Calculated properties

Formula, Symmetry, System, Functional, Remark, Result
hexagonal La2O3, P-3m1, "iron substituting for lanthanum, total spin moment of 4 μB in the -1 charge state and 3 μB in the -2 charge state", DD-r2SCAN, it has rearranged away from the named sites; such values missed their lab check, vertical photoionization energy for electron emission from charge state -2 2.79 eV
F_O defect in a-In-Ga-Zn-O with a cation ratio of In:Ga:Zn = 3:1:2, -, "O site originally coordinated by three In atoms at 2.09, 2.10 and 2.15 Å", DFT-HSE06, a learned potential made the glass; not checked against measurements; one site in one model, "Fermi level, counted upwards from the conduction band minimum, at which the ion takes two electrons and parts into a neutral O vacancy and a distant ion (charge +1) 0.78 eV"
shorted capacitor of tetragonal (P4mm) BaTiO3 (001) between Ru(0001) electrodes, -, "11 cation planes thick, ending in TiO2, hcp Ru strained to fit the film, abrupt single-domain model", PBEsol on r2SCAN+rVV10 geometries, "the same calculation in HSE06 missed its lab check; carriers spilled into the film in r2SCAN+rVV10, so barriers and fields reflect a pinned band edge, not the interface", electron SBH at the interface on the tail side of the polarization vector -0.02 eV; conduction-band offset from the electrode Fermi level (P toward the interface) -0.28 eV; EF − EV at the interface that the polarisation points away from 1.81 eV; Schottky barrier for holes ΦBp (P toward the contact) 2.07 eV
interstitial oxygen in amorphous InGaZnO4, -, "charge -2, as an oxide ion, with O bonded to Ga at 1.86 Å, Ga at 1.95 Å, Zn at 2.00 Å", DFT-r2SCAN, a learned potential made the glass, "ω_max of the defect (harmonic, host fixed) 598 cm-1; atoms-in-molecules (AIM) charge on that oxygen atom -1.32 e"
Mg1 O1, Fm-3m, "primary knock-on oxygen atom, PKA coordinated by 6 Mg, 184-atom supercell, 0 K, recoil direction [0.63 1 -0.58], 40° from the direction to a bonded neighbor, impact parameter 0.9 Å with the Mg atom 3.5 Å ahead, single trajectory, PKA energy 81 eV", HSE06 on r2SCAN geometries, not checked against measurements, trajectory maximum of E_pot − E_pot(perfect crystal) 51.82 eV
solid V(iPr-amd)(C5Me5)Cl, -, "molecular solid crystallizing in P21/c, primitive cell containing 4 formula units", r2SCAN-D4//rev-vdW-DF2, the same calculation in rev-vdW-DF2 missed its lab check on differences between like compounds, vibrationless sublimation energy Δ_subE at 0 K 115.8 kJ mol⁻¹; estimated sublimation enthalpy ΔH_sub at 298 K (static ΔE_sub − 2RT) 110.8 kJ mol⁻¹; ΔE_disp (D4 part of the static sublimation energy) 73.8 kJ mol⁻¹
Ga-Zn-O in the amorphous phase (Ga:Zn at. ratio 2:1), -, "O atom (neighbours Ga at 1.86 Å (which has 5 O), Ga at 1.87 Å (4 O), Ga at 1.88 Å (3 O); 2.85 Å from the defect) at an O vacancy (charge +1; the missing O was bonded to 3 Ga; nearest metals Ga at 1.6 Å, Ga at 2.1 Å, Ga at 2.2 Å, Ga at 3.1 Å and Zn at 3.3 Å)", HSE06 on r2SCAN geometries, not checked against measurements; a learned potential made the glass; this form is never the stable one in HSE06, ¹⁷O isotropic hyperfine coupling constant -53.2 MHz; principal ¹⁷O HFCC (smallest in magnitude) -42.2 MHz; intermediate-magnitude ¹⁷O A-tensor principal component -42.5 MHz; oxygen-17 principal hyperfine parameter A of largest magnitude -74.8 MHz
"hydroxylated monoclinic HfO2(-111), with 2.3 terminal OH and 2.3 bridging OH per nm²", -, "reaction O-H* + BH3 → O-BH2* + H2 (first ligand exchange), 1.31 nm² cell", r2SCAN+rVV10, other bonds change too, newly formed B–O bond distance in the final state 1.44 Å
anatase-phase TiO2 in which 2 In and 1 W replace Ti atoms in a cell of 16 formula units, -, "fully optimized lattice, most stable atomic arrangement found", r2SCAN+rVV10, this method missed its lab check; the rutile cell can't hold a distortion that may lower it; these methods wrongly put other TiO2 phases below rutile, energy relative to rutile 33.7 meV per formula unit
wurtzite GaN, P63mc, "In on Ga's site next to a vacancy of N, charge +2, spin 1/2, about Cs symmetry, nucleus: Ga with 4 N at 1.92 to 1.95 Å, 3.22 Å from the atom with the most spin", DFT-HSE06, "rough, as it's sensitive to the k-mesh; the isotropic part lacks core polarization", gallium-69 hyperfine parameter along the principal axis of weakest coupling 22.0 MHz; middle principal value of A(⁶⁹Ga) by magnitude 22.3 MHz; principal value of A(⁶⁹Ga) with the greatest magnitude 24.8 MHz
Al6 Re1, Cmcm, "nitrogen interstitial defect neighboring a missing aluminum atom, vacancy on the 8g Al site, in a hole beside the vacant site", LAK + defect scattering theory, "not checked against measurements; only the initial slope, as a whole at.% may add far less; may not be converged with the cell's size", isotropic average of the dilute-limit defect resistivity per at.% 91.6 μΩ cm per at.%
Al2 Cu1, I4/mcm, "Ti randomly substituted for Al, defect-to-lattice-site ratio 11.9:100, corresponding to 18% of the aluminum positions", DFT-PBEsol, -, DOS at EF 0.51 states/(eV atom)
reaction AlH(CH3)2* → Al(CH3)2* + H* on Al-terminated γ-TiAl(110) precovered with 8.8 Cl per nm², -, surface cell area 1.37 nm², optB88-vdW//rev-vdW-DF2, this method puts whole depositions too far uphill; the surface itself rearranges; the layer rearranges into a lower form than its reference; it may split as it lands; an adsorbed state may be short-lived; the layer has a lower arrangement that the search missed; the search may have missed a lower arrangement of the layer; may include a further rebuilding of the surface; the layer is metastable, reaction energy with each species adsorbed separately -0.07 eV
3C-GaP, -, "hydrogen interstitial defect, μ_tot(q = +1) = 0 μB, μ_tot(q = 0) = 1 μB, q = +1 in a metastable atomic configuration", DFT-r2SCAN, one charge is never the lowest (negative U); such energies were too low in their lab check, vertical emission energy for recombination of a conduction band electron with the defect in charge state +1 0.63 eV; vertical photoionization energy for electron emission from charge state 0 1.33 eV; vertical emission energy for radiative capture of a hole by the defect in charge state 0 0.52 eV; vertical hole photoionization energy of the defect in charge state +1 1.22 eV
C1 W2, P-31m, sodium substituting for tungsten, optB86b-vdW on r2SCAN geometries, not checked against measurements, heat of solution of sodium (references: bulk Na and bulk W) 1.85 eV
amorphous In-Zn oxide (In:Zn = 1:5), -, "O atom (bonded to 4 Zn; 2.93 Å from the defect) at an O vacancy holding two H (charge 0; as two H on metals; the missing O was bonded to 2 In and 2 Zn; nearest metals Zn at 1.9 Å, In at 2.2 Å, In at 2.5 Å, Zn at 2.7 Å and Zn at 3.6 Å)", LAK on r2SCAN geometries, such values missed their lab check; a learned potential made the glass, oxygen-17 quadrupolar coupling C_Q -1.64 MHz
"Si(100)-(2×1), with one H on each dimer atom", -, "one impact of a neutral 50 eV Ar atom, incident at 55° from the normal, on a line that passes 1.74 Å from H 1.4 Å above the top and 0.54 Å from H 1.4 Å above the top, slab at 0 K, depths below the host's highest atom, negative above it", r2SCAN molecular dynamics, "one trajectory, not a mean", depth of the incident particle at 0.8 fs -4.20 Å; depth of the incident particle at 5 fs -3.82 Å; depth of the incident particle at 9.2 fs -3.45 Å; depth of the incident particle at 13.4 fs -3.08 Å; depth of the incident particle at 17.6 fs -2.72 Å; depth of the incident particle at 21.9 fs -2.37 Å
NH3-promoted aqueous hydrolysis of SiH3-H at the Si-H bond, -, "with 3 extra explicit water molecules and 1 M etchant, via an associative route", DLPNO-CCSD(T)/CBS//B3LYP-D4 plus ωB97M-V/SMD solvation, "this method missed its lab check; no saddle was found, so a constrained structure stands in for it", Gibbs energy of the Si–H cleavage transition state (TS2) at 25 °C measured from the reactants at infinite separation 109.7 kJ mol⁻¹
B2 Nb1, P6/mmm, gold substituting for niobium, DFT-r2SCAN, -, partial charge on gold from Bader analysis -0.12 e; μ(Au) 0 μB; relaxation volume 5.0 Å3; d_min(Au-B) 2.26 Å; d_min(Au-Nb) 2.72 Å
amorphous In-Ga oxide (In:Ga = 1:2), -, "In atom (with a share of the trapped electrons; neighbours O at 2.18, 2.20, 2.35 and 2.49 Å; nearest metal In at 2.78 Å; 4.08 Å from the defect) at interstitial H (charge -1; as a hydroxyl; nearest metals Ga at 2.3 Å, Ga at 2.5 Å, Ga at 2.5 Å, Ga at 2.6 Å and In at 3.0 Å)", DFT-r2SCAN, "such values missed their lab check, which had only other elements; a learned potential made the glass; metals trap two of the electrons, and in HSE06 such forms are almost never as stable as charge +1; includes a lasting rearrangement of the glass", ¹¹⁵In nuclear quadrupole coupling constant (C_Q) -346 MHz; asymmetry parameter η of the electric field gradient tensor 0.38
excess Mo atom in non-crystalline Sc2O3, -, "total charge +5, EF halfway between the band edges, sample mean over cells with the metal at each cell's lowest-energy site", HSE06 on r2SCAN geometries, not checked against measurements; a learned potential made the glass, incorporation energy relative to an isolated Mo atom -6.04 eV
surface decomposition Al(CH3)* → Al* + CH3* on Ni2Al3(10-11) terminated by aluminum, -, -, harmonic transition-state theory on rev-vdW-DF2, "this method missed its lab check on barriers; the barrier may be too low, as DFT didn't follow the whole path", "base-10 logarithm of the forward reaction rate constant in s⁻¹ at 200 °C 4.6; base-10 logarithm of the forward reaction rate constant in s⁻¹ at 300 °C 5.9; base-10 logarithm of the forward reaction rate constant in s⁻¹ at 400 °C 6.8; lg(k_rev/s⁻¹) at 300 °C, site-normalised, unit coverages 4.4"
"α-Al2O3 (0001) (hydroxylated, bridging OH: 15.3 nm⁻²)", -, "C atom (in a molecule with no bond to the surface; bonded to 4 C) of intact adsorbed tBuCOOH, adsorbed at an areal density of 0.73/nm²", PBEsol ΔSCF on r2SCAN+rVV10 geometries, not checked against measurements, core-level C 1s binding-energy shift (relative to C bonded to 4 C in gaseous tBuCOOH) -1.16 eV
reaction Al(CH3)2Cl* → Al(CH3)2* + Cl* on Al-terminated RuAl(100) precovered with 1.9 chd per nm², -, "1.61 nm² cell, chd: 1,3-cyclohexadiene", rev-vdW-DF2, this method missed its lab check on clean surfaces' barriers; the clean surface's cell may differ in width, "transition-state destabilisation relative to the clean surface, both energies referenced to the gas (positive = less stable) -0.03 eV"
elementary step TiF4* + H* → TiF3* + HF* on Si/Ti-terminated Ti5Si3(0001), -, -, rev-vdW-DF2, this method missed its lab check; the program warned about an electronic state, activation energy Ea (reference: reactants adsorbed separately) 2.83 eV
H-passivated Si0.5Ge0.5(100)-2×1 surface with one H atom per dimer atom, -, "band of the Ge-H stretch of GeH bonded to three Si (one mode per cell) at the reacting site after the step Si-H* + Hf(NEtMe)4 → Si-Hf(NEtMe)3* + HNEtMe, cell area 1.2 nm²", DFT-PBEsol, not checked against measurements; one random arrangement of the alloy; the product may have lower forms, surface-normal component of the infrared intensity per cell 10 km/mol
initially unpassivated 4H-SiC(11-20) with 3.7 nm⁻² adsorbed H, -, 1.07 nm² surface cell, HSE06//r2SCAN+rVV10, r2SCAN+rVV10 missed its lab check on level shifts, "change in the vacuum level from the unmodified surface, with potentials aligned deep in the slab -0.31 eV"
"2D Si2STe (SnS prototype), top Si+S, bottom Si+Te", -, "concerted switching of the whole cell at fixed lattice vectors, s the path length through all atomic coordinates", r2SCAN+rVV10, "not checked against measurements; the gap closes away from the polar form, so it's sensitive to the k-mesh", relative energy at path length s = 2.81 Å (initial state taken as zero) 335.1 meV per 4-atom cell; relative energy at path length s = 3.22 Å (initial state taken as zero) 348.0 meV per 4-atom cell; relative energy at path length s = 3.56 Å (initial state taken as zero) 315.2 meV per 4-atom cell; relative energy at path length s = 3.92 Å (initial state taken as zero) 420.1 meV per 4-atom cell; relative energy at path length s = 4.31 Å (initial state taken as zero) 540.7 meV per 4-atom cell; relative energy at path length s = 4.85 Å (initial state taken as zero) 206.6 meV per 4-atom cell
N1 Ti2, P42/mnm, palladium hopping between interstitial positions, PBEsol on r2SCAN geometries, not checked against measurements, diffusion barrier along [001] 0.56 eV; 3D migration barrier 2.52 eV; dissolution energy of Pd at the rate-limiting saddle point (reference: bulk palladium) 4.28 eV
second transition state in the aqueous cleavage of the Ti-N bond of Ti(OH)3-NH2 (a cluster model of the oxidised surface of a nitride of Ti) by HCl, -, "3 further explicit waters, etchant at 1 mol/L, its parts already together, a path on which the metal first binds the new group; at this point: Ti-N breaks", B3LYP-D4/C-PCM, -, distance between the central Ti and the leaving N 2.966 Å; magnitude of the imaginary frequency ν‡ 142 cm-1
Se on Si's site near the interface of pseudomorphic Si0.75Ge0.25 on Si(001), -, "2.1-Å depth into Si0.75Ge0.25 relative to interface 1, bonded to 4 Si atoms", DFT-HSE06, one site in one model; this method missed its lab check, "optical (vertical) defect level for charge +2 → +1, referenced to the valence band edge of Si0.75Ge0.25 0.33 eV; lattice relaxation energy following the vertical +2 → +1 transition 0.03 eV; optical (vertical) defect level for charge +1 → +2, referenced to the valence band edge of Si0.75Ge0.25 0.27 eV; lattice relaxation energy following the vertical +1 → +2 transition 0.03 eV; ΔQ = (Σ mi ΔR_i²)^½ between charge states +2 and +1 0.6 amu^½ Å"
wurtzite AlN, P63mc, "magnesium substituting for aluminum neighboring a missing aluminum atom, 0 charge state, spin-1, near-Cs symmetry", PBEsol on HSE06 geometries, the ground state is unsure; may be spin-contaminated, net unpaired spin on all aluminum atoms combined 0.04 electrons; net unpaired spin on all magnesium atoms combined 0.00 electrons; net unpaired spin on all nitrogen atoms combined 1.96 electrons